First-principles data

a single W adatom on Ru(0001) with 0.25 ML Co substituted into the top layer was studied in transition-state theory on RPBE with PBEsol's prefactor (remark: not checked against measurements; the added element's arrangement is assumed), where its adatom hop rate per path along the easy diffusion direction at 25 °C equals 1.1 s⁻¹, its adatom hop rate per path along the easy diffusion direction at 100 °C equals 320 s⁻¹, its adatom hop rate per path along the easy diffusion direction at 250 °C equals 220000 s⁻¹ and its adatom hop rate per path along the easy diffusion direction at 400 °C equals 8e+06 s⁻¹.

Within transition-state theory on PBEsol with r2SCAN+rVV10's prefactor, a single Ru adatom on Cu(100) with Ga in a quarter of its top layer (remark: not checked against measurements; the added element's arrangement is assumed) is found to have an adatom hop rate per path along the easy diffusion direction at 25 °C of 0.00027 s⁻¹, an adatom hop rate per path along the easy diffusion direction at 100 °C of 0.47 s⁻¹, an adatom hop rate per path along the easy diffusion direction at 250 °C of 2300 s⁻¹ and an adatom hop rate per path along the easy diffusion direction at 400 °C of 260000 s⁻¹.

an individual Co adatom on Co(0001) with a 25% monolayer coverage of S was studied in transition-state theory on RPBE (remark: not checked against measurements; the added element's arrangement is assumed), where its adatom hop rate per path along the easy diffusion direction at 25 °C equals 1600 s⁻¹, its adatom hop rate per path along the easy diffusion direction at 100 °C equals 130000 s⁻¹, its adatom hop rate per path along the easy diffusion direction at 250 °C equals 2.1e+07 s⁻¹ and its adatom hop rate per path along the easy diffusion direction at 400 °C equals 3.5e+08 s⁻¹.

Within transition-state theory on RPBE with r2SCAN+rVV10's prefactor, a single tungsten adatom on one pseudomorphic layer of W on Ta(110) (remark: not checked against measurements; the added element's arrangement is assumed) is found to have an adatom hop rate per path along the easy diffusion direction at 25 °C of 2.7e-07 s⁻¹, an adatom hop rate per path along the easy diffusion direction at 100 °C of 0.0018 s⁻¹, an adatom hop rate per path along the easy diffusion direction at 250 °C of 40 s⁻¹ and an adatom hop rate per path along the easy diffusion direction at 400 °C of 11000 s⁻¹.

Within transition-state theory on PBEsol with r2SCAN+rVV10's prefactor, a palladium adatom on tungsten (110) (remark: the same calculation in r2SCAN+rVV10 missed its lab check on barriers) is found to have an adatom hop rate per path along the easy diffusion direction at 25 °C of 2700 s⁻¹, an adatom hop rate per path along the easy diffusion direction at 100 °C of 150000 s⁻¹, an adatom hop rate per path along the easy diffusion direction at 250 °C of 1.4e+07 s⁻¹ and an adatom hop rate per path along the easy diffusion direction at 400 °C of 1.8e+08 s⁻¹.

a single adatom of Ru on the Mo(110) substrate capped with one pseudomorphic Ag layer was studied in transition-state theory on RPBE with r2SCAN+rVV10's prefactor (remark: not checked against measurements; the clean slab's structure differs between functionals; the added element's arrangement is assumed), where its adatom hop rate per path along the easy diffusion direction at 25 °C equals 1.8e+08 s⁻¹, its adatom hop rate per path along the easy diffusion direction at 100 °C equals 1.2e+09 s⁻¹, its adatom hop rate per path along the easy diffusion direction at 250 °C equals 1e+10 s⁻¹ and its adatom hop rate per path along the easy diffusion direction at 400 °C equals 3.5e+10 s⁻¹.